Calculated properties

[PET-MAD-S 1.6 (machine-learned potential)] KGaF₄ (I4̄m2): heat of formation = -2.93 eV per atom
[r2SCAN] WMoO6 (P4/mmm) (remark: doubtful: it includes the strain energy of another functional's geometry): heat of formation = -2.14 eV per atom
[optB88-vdW] Pb₂CGe (P3m1) (remark: doubtful: it includes the strain energy of another functional's geometry): heat of formation = 1.01 eV per atom
[MACE-MPA-0 (machine-learned potential)] FeIn₂ (Fmmm): heat of formation = 0.10 eV per atom
[MACE-MPA-0 (machine-learned potential)] CeGdCuO4 (Cmcm): heat of formation = -2.84 eV per atom
[PBEsol] Co₂Ni₆Si₃Ge (P3m1): heat of formation = -0.49 eV per atom
[vdW-DF-cx] Al₃As₂Sb (P3m1) (remark: doubtful: it includes the strain energy of another functional's geometry): heat of formation = -0.34 eV per atom
[PBEsol] ZrLi (P4/nmm) (remark: doubtful: it relaxed to a cell whose proportions differ from the given one's by over 8%): heat of formation = 0.09 eV per atom